When Br substituting for Se in Mg4SeTe3 [R3m] (1 in 4) is calculated with r2SCAN meta-GGA (remark: doubtful: the moment doesn't fit the electron count, so bands are partly filled on this k-mesh), the calculated largest gap near E$_F$ is 2.280 eV and the calculated ε(lowest unoccupied) − ε(highest occupied) is 0.000 eV.

We ran r2SCAN meta-GGA on neutral platinum on the barium site in monoclinic Ba$_2$CaPt$_7$B$_2$ [C2/m, monoclinic] (36 atoms/cell) and found that its mean outward NN displacement Δr around the defect is -0.053 Å and its maximum change in position of a host atom is 0.371 Å.

When cubic LaYGaAl [F$\bar{4}$3m, cubic] is calculated with HSE06 hybrid DFT, the near-Fermi-level density of states (DOS, window half-width ≈ 0.4 eV) is 0.339 states/eV per atom.

When monoclinic Sr$_5$Ca$_2$ (010) [C2/m, monoclinic] (t$_{film}$ = 8.7 Å) is calculated with DFT (PBEsol), the workfunction is 2.56 eV.

We ran DFT-LDA on a neutral missing tellurium atom in rhombohedral AgNiTe$_2$ [R$\bar{3}$m, rhombohedral] (28 atoms/cell) and found that its near-Fermi-level density of states (DOS, window half-width ≈ 0.4 eV) is 0.554 states/eV per atom.

We ran EAM (force field) on monoclinic Fe$_3$Co$_2$Ni$_5$ [P2/m, monoclinic] and found that its bulk modulus is 157 GPa.

When tetragonal SrAu$_2$Zn$_2$ (100) [I4/mmm, tetragonal] (t$_{film}$ = 6.3 Å) is calculated with r2SCAN+D3(BJ), the workfunction is 3.63 eV.

When monoclinic MgSc$_5$Se$_6$ [C2/m, monoclinic] is calculated with GAM, the near-Fermi-level density of states (DOS, window half-width ≈ 0.4 eV) is 0.592 states/eV per atom.